First-principles data

ZrTaSnSe4S2, sheet
functional: LDA
remark: doubtful: it includes the strain energy of another functional's geometry
ΔE_mix vs. isostructural 2D ZrTaSnS6 and 2D ZrTaSnSe6: -3.315 meV per atom

ZrTaSnSe5S, 2D sheet
functional: MACE-MPA-0 (machine-learned potential)
ΔE_mix vs. isostructural 2D ZrTaSnS6 and 2D ZrTaSnSe6: -2.857 meV per atom